DFT results

[DFT (PBE)] LuRu₂Si₂ in I4/mmm, tetragonal, neutral antisite ruthenium on the lutetium sublattice (RuLu), supercell of 25 atoms: electronic density of states near the Fermi level (within about 0.4 eV) = 0.522 states/eV per atom
[DFT (PBEsol)] Al₂Cu in P3̄m1, trigonal, neutral missing copper atom (VCu), supercell of 27 atoms: electronic density of states near the Fermi level (within about 0.4 eV) = 0.275 states/eV per atom
[DFT (PBEsol)] TiTaCN in R3m, rhombohedral, antimony atom occupying a tantalum lattice site (SbTa), 1 of 7 replaced: electronic density of states near the Fermi level (within about 0.4 eV) = 0.318 states/eV per atom
[DFT (PBEsol)] ordered Hf₀.₅Ti₂.₅CrN₄ in I4/mmm, tetragonal (remark: not the ground state): electronic density of states near the Fermi level (within about 0.4 eV) = 0.434 states/eV per atom, spin polarisation in the vicinity of the Fermi level = 3.12 %, maximum site-projected spin moment = 2.151 μB, mixing energy relative to Ti₃CrN₄ and Hf₃CrN₄ in the P4/mmm structure = 13.07 meV/atom
[SCAN] RuNiSi₄ in P4/mmm, tetragonal, neutral antisite silicon on the nickel sublattice (SiNi), supercell of 24 atoms: electronic density of states near the Fermi level (within about 0.4 eV) = 0.261 states/eV per atom
[DFT (PBE)] TaGe2 in P6222, Zn substituting for Ge, 16.7% Zn: electronic density of states near the Fermi level (within about 0.4 eV) = 0.301 states/eV per atom
[DFT (LDA)] ZrMoTe₄ in P2₁/m, monoclinic, tantalum atom occupying a zirconium lattice site (TaZr), 25% Ta doping: electronic density of states near the Fermi level (within about 0.4 eV) = 0.458 states/eV per atom
[PW91] CsScCl₃ in P6₃/mmc, hexagonal: electronic density of states near the Fermi level (within about 0.4 eV) = 0.363 states/eV per atom
[WC] ruthenium dioxide in P4₂/mnm, tetragonal (remark: doubtful: the average over energy may be far from the value at the Fermi level itself, and can even change the other way): electronic density of states near the Fermi level (within about 0.4 eV) = 0.620 states/eV per atom
[DFT (LDA)] W2NbCrN4 in P3m1: electronic density of states near the Fermi level (within about 0.4 eV) = 0.472 states/eV per atom
[DFT (PBE)] CdSn2Te3 in P-3m1, neutral Cd interstitial, 24-atom cell: electronic density of states near the Fermi level (within about 0.4 eV) = 0.251 states/eV per atom
[DFT (PBEsol)] PdNiSi₂ in Pmn2₁, orthorhombic, iron atom occupying a palladium lattice site (FePd), 1 of 8 replaced: electronic density of states near the Fermi level (within about 0.4 eV) = 0.284 states/eV per atom